compound	symmetry	system	theory	remark	¹⁷⁷Hf Fermi contact hyperfine interaction [MHz]	dipolar ¹⁷⁷Hf hyperfine coupling constant T (A∥ = a_iso + 2T) [MHz]
monoclinic HfO2	P21/c	Nb on Hf's site next to a vacancy of O, charge -1, spin 1, on the O site with 4 Hf at a mean 2.20 Å, about C1 symmetry, nucleus: Hf with 7 O at 2.04 to 2.26 Å, 3.41 Å from the atom with the most spin	PBEsol on HSE06 geometries	hardly checked against measurements for such a metal; the isotropic part lacks core polarization	10.6	-0.20